Calculated properties

Q: What does rev-vdW-DF2//PBE0-D3(BJ) give for the gas-phase reaction Al(iPr-amd)(CH3)2 → Al(CH3CH(CH2)NC(CH3)NCH(CH3)CH3)(CH3) + CH4 (iPr-amd: N,N'-diisopropylacetamidinate) (remark: the same calculation in ωB97M-V missed its lab check on main-group barriers)?
A: The Eyring activation enthalpy at 298 K (single step) is 255.5 kJ/mol.

Task: estimate the r2SCAN-D4//ωB97X-D3(BJ) result for the gas-phase ion-pair formation e⁻ + Ge(OEt)3 → Ge(OEt)2⁻ + OEt⁺ (rearranged) + e⁻ (remark: not checked against measurements).
Answer: 0 K thermochemical threshold energy 7.55 eV

Q: What does transition-state theory on HSE06-D3(BJ)//r2SCAN+rVV10 give for the reaction O-H* + Hf(NO3)4 → O-Hf(NO3)3* + HNO3 on amorphous MoO3 with 4.1 OH per nm² (a model of molybdenum's native oxide) (1.46 nm² cell, gas at 10 Pa) (remark: r2SCAN+rVV10 missed its lab check on sticking probabilities; one patch of a glass that a learned potential made)?
A: The Arrhenius activation energy of the surface reaction starting from the adsorbed state at 250 °C is 0.43 eV, the log10 of the rate constant from the adsorbed state in s⁻¹ at 250 °C is 10.0 and the log10 γ (γ = reaction probability per collision) at 250 °C is -2.7.

Task: estimate the DFT-r2SCAN result for Co_Al at the Σ3 (112)[1-10] STGB in CsCl-type RuAl (Γ = 1/0.87 atoms/nm²) (remark: not checked against measurements; the host has moments that may be an artifact).
Answer: ΔE_seg for the lowest-energy segregation site, bulk RuAl substitutional reference (negative = attractive) -0.18 eV

Q: What does rev-vdW-DF2//r2SCAN+rVV10 give for Hf(NMe2)4 adsorbed on bare β-Ga2O3(010) (coverage 0.73 per nm², intact) (remark: not checked against measurements; partly dissociated, with a bond stretched by over 18%; the surface is metastable, as it has a lower form; a bond of the surface opens)?
A: The Ead (negative values indicate attraction to the surface) is -4.76 eV.

Task: estimate the r2SCAN+rVV10//rev-vdW-DF2 result for the reaction Ni(iPr-amd)* + H* → Ni* + HiPr-amd* on Al/Ni-terminated NiAl(110) (HiPr-amd: N,N'-diisopropylacetamidine, iPr-amd: N,N'-diisopropylacetamidinate) (remark: this method puts whole depositions too far uphill).
Answer: ΔE_rxn (species adsorbed separately) 0.72 eV

Q: What does PBE0-D3(BJ)//ωB97X-D3(BJ) give for dissociative electron ionisation of an isolated IrFCl2 molecule giving neutral IrCl2, F⁺ and 2 outgoing electrons (remark: not checked against measurements)?
A: The 0 K thermochemical threshold energy is 20.64 eV.

Q: What does transition-state theory on PBEsol give for a single Cu adatom at a type-A step edge (square microfacet) of Ru(0001) (remark: the same calculation in r2SCAN+rVV10 missed its lab check on barriers; only a scale, as the barrier is under 3 kT)?
A: The Γ_hop per path on the terrace at 250 °C is 1.3e+11 s⁻¹ and the Γ_hop per path on the terrace at 400 °C is 2.4e+11 s⁻¹.